First-principles data

monoclinic Co2Pt2GeSi3 (space group Pm, #6)
functional: DFT-r2SCAN
electronic DOS in a window of about ±0.2 eV centered on the Fermi energy: 0.201 states/eV per atom

monoclinic NbTaPtTe6 (space group Cm, #8), (001) in-plane biaxial strain of +1.5%
functional: rVV10
electronic DOS in a window of about ±0.2 eV centered on the Fermi energy: 0.285 states/eV per atom
energy relative to the unstrained structure: 2.819 meV per atom
⟨σ_∥⟩ (tension positive): 1.008 GPa

trigonal Ni2PtMo6 (space group P-3m1, #164)
functional: PBEsol+SOC
electronic DOS in a window of about ±0.2 eV centered on the Fermi energy: 1.075 states/eV per atom

orthorhombic ZnPdRuMg2 (space group Imm2, #44)
functional: WC
electronic DOS in a window of about ±0.2 eV centered on the Fermi energy: 0.350 states/eV per atom

trigonal Ni2LuMgP2 (space group P-3m1, #164), at the lattice parameters of MgLaNi2P2
functional: OFR2
electronic DOS in a window of about ±0.2 eV centered on the Fermi energy: 0.610 states/eV per atom

rhombohedral Al2Co3Ta3 (space group R32, #155)
functional: DFT (LDA)
electronic DOS in a window of about ±0.2 eV centered on the Fermi energy: 0.760 states/eV per atom

trigonal MoTaSi2C4 (space group P3m1, #156), at p = 6 GPa
functional: DFT-r2SCAN
electronic DOS in a window of about ±0.2 eV centered on the Fermi energy: 0.380 states/eV per atom

orthorhombic Co7Ti2 (space group Fmmm, #69)
functional: DFT (LDA)
electronic DOS in a window of about ±0.2 eV centered on the Fermi energy: 1.517 states/eV per atom
spin polarization ratio near the Fermi energy: -43.19 %
largest local spin magnetic moment μ_spin: 1.099 Bohr magnetons